DFT results

Task: estimate the HSE06 result for bromine at the fluorine position in rhombohedral aluminium fluoride.
Answer: minimum Br–F interatomic distance in charge state +3 1.98 angstrom, off-centre displacement of the Br atom at charge +3 1.47 angstrom, minimum Br–F interatomic distance in charge state +2 2.01 angstrom, off-centre displacement of the Br atom at charge +2 1.21 angstrom, minimum Br–Al interatomic distance in charge state +1 2.43 angstrom and off-centre displacement of the Br atom at charge +1 0.87 angstrom